When Ga substituting for Si in LaRu3Si2 (P6/mmm) (16.7% Ga) is calculated with PBE, the DOS within ~0.4 eV of E_F is 0.844 states/eV per atom.
We ran PBEsol on a neutral vacant niobium site in fcc H2Nb (calculated in a cell of 48 atoms) and found that its DOS within ~0.4 eV of E_F is 0.363 states/eV per atom.
When tetragonal CHf5N4 (#87) is calculated with PBEsol, the DOS within ~0.4 eV of E_F is 0.270 states/eV per atom.
We ran PBE on a neutral vacant silver site in tetragonal silver indium selenide AgInSe2 (#129) (calculated in a cell of 32 atoms) and found that its DOS within ~0.4 eV of E_F is 0.326 states/eV per atom.
When rhombohedral NPY2 (#166) is calculated with PBEsol, the DOS within ~0.4 eV of E_F is 0.157 states/eV per atom.
When an oxygen substitutional on nitrogen (site 2 of 5) in monoclinic C3N5Zr8 (#8) (O doping level: 10%) is calculated with vdW-DF2, the DOS within ~0.4 eV of E_F is 0.278 states/eV per atom.
When hexagonal hafnium sulfide Hf2S (#194) is calculated with PW91, the DOS within ~0.4 eV of E_F is 0.423 states/eV per atom.
We ran LDA on an antimony substitutional on tellurium (next to 3 Mo) in hexagonal titanium molybdenum telluride TiMoTe4 (#187) (sublattice concentration 1/16) and found that its DOS within ~0.4 eV of E_F is 0.577 states/eV per atom.
When orthorhombic rhodium iridium oxide RhIr3O8 (#65) is calculated with RPBE, the DOS within ~0.4 eV of E_F is 0.463 states/eV per atom.
When As substituting for P (next to 2 Mo and 4 Ta) in Ta2WMoP4 (Cm) (25% As) is calculated with PBE, the DOS within ~0.4 eV of E_F is 0.422 states/eV per atom.
When delta-MoN (#186) is calculated with r²SCAN, the DOS within ~0.4 eV of E_F is 0.381 states/eV per atom.
When a neutral vacant phosphorus site in orthorhombic gold lead phosphide Au2PbP2 (#63) (calculated in a cell of 30 atoms) is calculated with PBE+D3(BJ), the DOS within ~0.4 eV of E_F is 0.298 states/eV per atom.
We ran PBE on an aluminum substitutional on tin in tetragonal intermetallic GaSn (#119) (sublattice concentration 1/16) and found that its DOS within ~0.4 eV of E_F is 0.534 states/eV per atom.
When a neutral O vacancy (next to 1 Ir and 2 Mo) in IrMoO5 (Amm2) (28-atom cell) is calculated with PBE, the DOS within ~0.4 eV of E_F is 0.308 states/eV per atom.
When a chlorine substitutional on selenium in trigonal S3SeVW (#156) (Cl doping level: 11.1%) is calculated with PBE+D3(BJ), the DOS within ~0.4 eV of E_F is 0.291 states/eV per atom, the spin polarization near E_F is -23.07 %, the net spin magnetisation per cell is 6.268 μB and the largest local spin magnetic moment μ_spin is 0.584 μB.
When CoNiGe4 (R-3m) is calculated with PBE, the DOS within ~0.4 eV of E_F is 0.366 states/eV per atom.